First-principles data

europium orthotantalate (No. 13), at 600 K; DFT (r2SCAN); cubic anharmonic force as a percentage of the harmonic force at classical thermal displacements: 21; percentage contribution of four-phonon processes to the scattering of heat-carrying phonons: 8; wave-like tunneling share of κ_L in percent: 12
BaAgF4 (I4/mcm); DFT (r2SCAN) (remark: without LO-TO splitting); maximum zone-center phonon frequency (no LO-TO splitting): 436 1/cm
YRu2Ge2 (No. 139); DFT (r2SCAN); 298 K rms displacement ⟨u_c²⟩^(1/2) of yttrium atoms: 0.095 angstrom; square root of the mean-square displacement (MSD) of Y along an axis normal to c at 298 K: 0.086 angstrom; 298 K rms displacement ⟨u_c²⟩^(1/2) of ruthenium atoms: 0.077 angstrom; square root of the mean-square displacement (MSD) of Ru along an axis normal to c at 298 K: 0.061 angstrom; 298 K rms displacement ⟨u_c²⟩^(1/2) of germanium atoms: 0.073 angstrom; square root of the mean-square displacement (MSD) of Ge along an axis normal to c at 298 K: 0.068 angstrom
ordered Sn0.25Ge0.75O2 (No. 71), holes; r2SCAN + spin-orbit coupling; Seebeck coefficient at 900 K and a carrier concentration of 1e+18 cm⁻³: 692 μV K⁻¹; Seebeck coefficient at 900 K and a carrier concentration of 1e+19 cm⁻³: 494 μV K⁻¹; Seebeck coefficient at 900 K and a carrier concentration of 1e+20 cm⁻³: 300 μV K⁻¹; Seebeck coefficient at 900 K and a carrier concentration of 1e+21 cm⁻³: 131 μV K⁻¹
corderoite (Hg3S2Cl2), at 300 K; r2SCAN+rVV10; median free path of the heat carriers: 29 nm; median v_g of heat-carrying phonons: 1.1 km/s; median phonon scattering time for heat-carrying modes: 25 ps
pyrite-type stannic oxide (No. 205), CB electrons; HSE06 + spin-orbit coupling; Seebeck coefficient at 900 K and a carrier concentration of 1e+18 cm⁻³: -427 μV K⁻¹; Seebeck coefficient at 900 K and a carrier concentration of 1e+19 cm⁻³: -235 μV K⁻¹; Seebeck coefficient at 900 K and a carrier concentration of 1e+20 cm⁻³: -84 μV K⁻¹
ordered Mg0.75Zn0.25O (No. 123); DFT (r2SCAN); pressure coefficient of the highest-frequency mode: 3.3 cm-1/GPa; −d ln ω_max/d ln V: 0.92; lowest mode Grüneisen parameter γ_i, excluding modes below 50 cm-1: 0.43; B_0: 173 GPa
α-niobium dioxide; DFT (r2SCAN); coefficient of thermal expansion (CTE) in the a direction at 300 K: 1.4 10⁻⁶/K; linear thermal expansion coefficient α_b at 300 K: 1.4 10⁻⁶/K; lattice thermal expansion coefficient (1/c)(dc/dT) at 300 K: 3.5 10⁻⁶/K